Computed values

| Crystal | Space group | Theory | Result |
|---|---|---|---|
| tetragonal gallium bismuth phosphide (Ga$_{2}$BiP) | #122 | HSE06 | calculated min. direct gap 0.55 eV |
| tetragonal calcium mercury zinc telluride (Ca$_{2}$HgZnTe$_{4}$) | #121 | HSE06 | calculated min. direct gap 1.80 eV |
| orthorhombic potassium yttrium mercury selenide (KYHgSe$_{3}$) | #63 | HSE06 | calculated min. direct gap 2.21 eV; calculated SOC-corrected band gap 2.09 eV |
| tetragonal copper cadmium gallium selenide (CuCd$_{2}$GaSe$_{4}$) | #121 | HSE06+D3 | calculated min. direct gap 1.47 eV; calculated SOC-corrected band gap 1.38 eV; crystallographic density D$_{x}$ 5.75 g cm⁻³; energy above the convex hull of competing phases 19 meV atom⁻¹ |
| Ba2BiSbO6 | R-3 | HSE06 | calculated min. direct gap 3.98 eV |
| trigonal lanthanum gallium hafnium oxide (La$_{3}$Ga$_{5}$HfO$_{14}$) | #150 | HSE06 | calculated min. direct gap 5.61 eV; calculated SOC-corrected band gap 5.57 eV |
| K3SbSe3 | P213 | HSE06 | calculated min. direct gap 3.15 eV; calculated SOC-corrected band gap 3.00 eV |
| monoclinic TeSeO$_{4}$ | #9 | HSE06 | calculated min. direct gap 4.32 eV; calculated SOC-corrected band gap 4.03 eV |